## the aqueous cleavage of the Si-O bond of SiF3-OSi(OH)F2 (a cluster model of SiO2) by water (helped by H3PO4), 3 further explicit waters, etchant at 1 mol/L, associative path
PBE0-D3(BJ)/SMD//B3LYP-D4 results
remark: this method missed its lab check
G_rel of the reactant complex (RC) at 25 °C, with the infinitely separated reactants set to zero: 1.9 kJ mol⁻¹
G_rel of the 1st intermediate (adduct, T = 25 °C, referenced to separated reactants): 2.1 kJ mol⁻¹
ΔG‡(TS2, H transfer) measured from the separated reactants at 25 °C: 3.5 kJ mol⁻¹
Gibbs free energy of the second intermediate (adduct) relative to the separated reactants at 25 °C: -4.1 kJ mol⁻¹
Gibbs free energy of the third intermediate (adduct) relative to the separated reactants at 25 °C: 31.0 kJ mol⁻¹
Gibbs free energy of the fourth transition state (Si-O bond cleavage) relative to the separated reactants at 25 °C: 38.3 kJ mol⁻¹